Simulation summary

Co<sub>5</sub>FeMn<sub>6</sub>(011) in Immm by r2SCAN meta-GGA => workfunction 3.94 eV
TiCuAgTe<sub>3</sub>(20-1) in C2/m by r2SCAN meta-GGA => surface formation energy 0.11 J/m^2